Calculated properties

Compound; Space group; Case; Functional; Percentage ratio of third-order to harmonic forces under classical thermal sampling; Four-phonon share of heat-carrying phonon scattering in per cent; Percentage contribution of tunneling to thermal conductivity
LiCrBr₄; P2/m, No. 10; calculated at 300 K; r2SCAN+U+rVV10; 19; 10; 4
ordered Ba₀.₅Ca₀.₅S; R-3m, No. 166; calculated at 600 K; r2SCAN+rVV10; 26; 12; 6
Hg₂CdS₃; Cmc2₁, No. 36; calculated at 300 K; r2SCAN+rVV10; 26; 40; 27
Ba₃B₂S₆; C2/c, No. 15; calculated at 600 K; r2SCAN+rVV10; 25; 13; 21
BaLa₂O₄; Cmcm, No. 63; calculated at 300 K; r2SCAN; 16; 16; 11
BaMnO₂Se; Cmcm, No. 63; calculated at 300 K; r2SCAN; 17; 9; 3
spinel CuInSnS₄; Imma, No. 74; calculated at 300 K; r2SCAN; 19; 10; 5
Th2PON; P3m1; at 300 K; r2SCAN; 12; 4; 1
Co₃Ru; P-6m2, No. 187; calculated at 600 K; r2SCAN; 24; 22; 7
sodium manganese dioxide; Pmmn, No. 59; calculated at 300 K; r2SCAN+U; 16; 18; 3
ZnAl₂Se₂S₂; C2, No. 5; calculated at 300 K; r2SCAN; 17; 6; 0.00
BaAu₂SnS₄; I222, No. 23; calculated at 600 K; r2SCAN+rVV10; 30; 23; 20
Ca₃ScRhO₆; R-3c, No. 167; calculated at 600 K; r2SCAN; 20; 18; 33
Ca₇H₁₂Cl₂; P-6, No. 174; calculated at 300 K; r2SCAN; 19; 11; 4
Dy₃WO₆(BO₃); P6₃, No. 173; calculated at 300 K; r2SCAN; 14; 6; 16
InHfSbO6; P-31c; at 300 K; r2SCAN; 14; 3; 4
BaRuCl6; C2/c; at 300 K; r2SCAN+rVV10; 19; 15; 13
Sr₄Al₆O₁₂Te; I-43m, No. 217; calculated at 300 K; r2SCAN; 15; 13; 28
LaHBr₂; P6₃/mmc, No. 194; calculated at 300 K; r2SCAN+rVV10; 21; 10; 1
MgGeTeO₆; P-31c, No. 163; calculated at 600 K; r2SCAN; 16; 7; 10
BaYbSi4N7; P63mc; at 300 K; r2SCAN; 12; 2; 2
HfTiN2; P4/mmm; at 300 K; r2SCAN; 13; 15; 0.00
BiScIn2O6; R3; at 600 K; r2SCAN; 23; 12; 28
TlAcI; R-3m, No. 166; calculated at 600 K; r2SCAN+rVV10; 30; 21; 12